Simulation summary

ωB97X-D3(BJ) predicts that gaseous NbCl5(NMe3)⁻ (doublet, anion of: pentachloro(trimethylamine)niobium) has a largest Cl-Nb-N angle of 175 degrees.